magnesium boron nitride [P4/mmm, No. 123] was studied in DFT-r2SCAN (remark: doubtful), where its lattice contribution to the c-axis thermal conductivity at room temperature equals 11.84 W/m·K. V3B4 [Immm, No. 71] (-1% uniaxial deformation along [100]) was studied in DFT-r2SCAN, where its lowest q = 0 optical phonon frequency ν_opt (minus sign if imaginary) equals 252.1 cm-1.